DFT results

Task: estimate the DFT (r2SCAN) result for a neutral O vacancy (site 3 of 4) in Mg2V2O7 in C2/c (44-atom cell) (remark: doubtful: the result may have an error that comes from the set-up or the analysis).
Answer: highest spin magnetic moment among all atomic sites 1.067 μB

Q: What does hybrid DFT (HSE06) give for Rb4NaAgLi2Te4 in I-42m?
A: The formation enthalpy is -1.05 eV/atom.

Q: What does r²SCAN+rVV10+SOC give for Au substituting for Cd in MgCdSn2As4 in I-4 (1 in 8) (remark: doubtful: it includes the strain energy of another functional's geometry)?
A: The energy of substitution is 1.33 eV.

Q: What does hybrid DFT (HSE06) give for a (10-10)-oriented SrPb2Te3 surface in No. 164 (t_film = 11.9 Å)?
A: The calculated bandgap energy is 1.28 eV.

Task: estimate the DFT (r2SCAN) result for Li substituting for Zn in MgAgZn in P-6m2 (1 in 12).
Answer: energy of substitution -0.13 eV

Task: estimate the DFT (r2SCAN) result for W replacing Ti in Ti2Ga in No. 139 (1 out of 18).
Answer: energy of substitution 0.85 eV

Q: What does DFT-LDA give for the (001) surface of Rh2MoO6 in P42/mnm (13.5 Å film) (remark: doubtful: it includes the strain energy of another functional's geometry)?
A: The surface formation energy is 1.93 J/m2.

Task: estimate the DFT (PBEsol) result for Ag substituting for Ga in zinc-blende GaSb in F-43m (3.7% Ag) (remark: doubtful: the moment doesn't fit the electron count, so bands are partly filled on this k-mesh).
Answer: calculated electronic gap between occupied and empty levels 0.000 eV

Q: What does DFT (r2SCAN) give for Br replacing Cl in KCuFCl2 in No. 140 (1 out of 12)?
A: The N(E) within ~0.4 eV of E_F is 0.240 states/eV per atom.

Q: What does DFT (r2SCAN) give for Y2Cu2Te in No. 187?
A: The formation enthalpy is -0.80 eV/atom.

Task: estimate the rMS-RPBEl result for the (100) surface of La2Al2Ge in Cmcm (6.1 Å film) (remark: doubtful: the cells may differ in a second way, such as a distortion that only some of them made, so their differences needn't come from the stated change).
Answer: work function φ 2.99 eV

Task: estimate the hybrid DFT (HSE06) result for TaMo3Se7Te in No. 156.
Answer: N(E) within ~0.4 eV of E_F 0.192 states/eV per atom

Q: What does DFT (r2SCAN) give for neutral O at an interstitial site in ordered InP0.375As0.625 in No. 160 (48 atoms per supercell, pure elements as reference)?
A: The defect formation energy is -1.53 eV.

Q: What does DFT (PBEsol) give for a (100) film of ordered Ba0.5Sr0.5Au2 (approximately 7 Å in thickness, {11-20}-oriented in the parent hexagonal frame, silver in place of the outermost gold)?
A: The N(E) within ~0.2 eV of E_F is 0.341 states/eV per atom.

Task: estimate the hybrid DFT (HSE06) result for a (101)-oriented Zr3Fe2Cu surface in No. 123 (t_film = 8.9 Å).
Answer: calculated bandgap energy 0.00 eV

Q: What does hybrid DFT (HSE06) give for the (100) surface of Zr2RuGe2 in P4/mbm (12.9 Å film)?
A: The calculated bandgap energy is 0.00 eV.

Q: What does vdW-DF2 give for Si substituting for Sn in 2H-SnS2 in P-3m1 (5.56% Si)?
A: The calculated widest DOS gap near the Fermi level E_F is 1.287 eV and the calculated electronic gap between occupied and empty levels is 1.287 eV.
In the lab, undoped SnS2 (2H, P-3m1) shows a band gap of 2.2 eV (indirect).

Task: estimate the DFT (PBEsol) result for BaTb2PdO5 in No. 127.
Answer: calculated widest DOS gap near the Fermi level E_F 1.631 eV and calculated electronic gap between occupied and empty levels 0.000 eV

Q: What does DFT (r2SCAN) give for a neutral vacancy on the Ga sublattice (site 1 of 2) in In4Ga3AlP8 in No. 8 (32-atom simulation cell)?
A: The average outward displacement of the defect's nearest neighbors is -0.025 Å and the maximum displacement of a host atom from its unrelaxed position is 0.303 Å.

Task: estimate the r²SCAN+rVV10 result for BaSrPt2Te2 in No. 44.
Answer: calculated bandgap energy 0.00 eV

Q: What does DFT (PBEsol) give for Mg replacing Zn in stannite copper zinc germanium selenide (1 out of 4)?
A: The calculated electronic gap between occupied and empty levels is 0.000 eV.

Q: What does r²SCAN+D3(BJ) give for a sheet of Ti3Se2 in No. 139 (thickness of 2 layers)?
A: The cleavage energy is 0.66 J/m2.

Q: What does DFT (PBEsol) give for a neutral Si antisite on the Ni site (site 3 of 4) in TaNi9Si2 in No. 123 (48-atom simulation cell)?
A: The N(E) within ~0.4 eV of E_F is 0.554 states/eV per atom.

Task: estimate the PBEsol+D3(BJ) result for ordered InP0.5As0.5 in No. 123.
Answer: N(E) within ~0.2 eV of E_F 0.528 states/eV per atom and mean Fermi velocity ⟨v_F⟩ 7.021 10⁵ m/s